We ran r2SCAN+rVV10 on P21/c Pd7Se2(10-1) on P-421c Pd4Se(001), fit 2 and found that its work of separation per unit area is 2.90 J m-2, its minimum interfacial distance is 2.47 angstrom and its contact potential difference Φ(film) − Φ(substrate) is 0.166 eV.
When the BaZnF4(010)/ScTaO4(110) heterojunction is calculated with r2SCAN+rVV10 with HSE06 band edges, the valence band offset (film relative to the substrate) is -1.60 eV and the conduction band offset (film relative to the substrate) is -0.222 eV.
When RuSb2(010) on a ScNiSb(110) substrate is calculated with r2SCAN+rVV10, the work of separation per unit area is 1.80 J m-2, the minimum interfacial distance is 2.48 angstrom and the interface dipole barrier is 0.708 eV.
When the TeO2(110)/CuGaSe2(101) heterojunction is calculated with r2SCAN+rVV10 with HSE06 band edges, the valence band offset (film relative to the substrate) is -1.70 eV and the conduction band offset (film relative to the substrate) is 1.06 eV.
We ran HSE06 with r2SCAN's spin-orbit shift on MgCl2 on Mo0.75W0.25Se2 and found that its calculated band gap of the bottom layer is 1.78 eV and its calculated band gap of the top layer is 7.44 eV.
We ran dielectric-dependent PBE0 on amorphous Ta0.7Sc0.3O2.2 on 4H-SiC (remark: a learned potential made the glass) and found that its calculated gate dielectric bandgap is 5.83 eV.
We ran r2SCAN+rVV10 with HSE06 band edges on InGaAs2(100) [zincblende (110)] with a NbB2(10-11) overlayer (remark: this method failed a lab check: a barrier's change between two metals on one substrate) and found that its n-type Schottky barrier height is -0.241 eV and its p-type Schottky barrier height is 0.800 eV.
When the Na2O(110)/GaP(110) heterojunction is calculated with r2SCAN+rVV10 with HSE06 band edges, the valence band offset (film relative to the substrate) is -2.65 eV and the conduction band offset (film relative to the substrate) is -1.27 eV.
When Ir2Si(010) on a ferroelectric orthorhombic ZrO2(110) substrate is calculated with r2SCAN+rVV10, the minimum interfacial distance is 1.68 angstrom and the interface dipole barrier is 1.95 eV.
We ran r2SCAN+rVV10 with HSE06 band edges on Pnma CaTiO3(001) on Fd-3m Si(110) and found that its valence band offset (film relative to the substrate) is -3.55 eV and its conduction band offset (film relative to the substrate) is -0.735 eV.
When Immm Sr2PdO3(001) on P4mm PbTiO3(210) is calculated with r2SCAN+rVV10 with HSE06 band edges, the valence band offset (film relative to the substrate) is 0.175 eV and the conduction band offset (film relative to the substrate) is -0.652 eV.
We ran r2SCAN+rVV10 on a CaFI/BiITe van der Waals heterostructure and found that its binding energy between the layers is 9.94 meV/Å^2, its vertical distance between the layers is 3.82 angstrom and its interfacial dipole step ΔV is -0.0751 eV.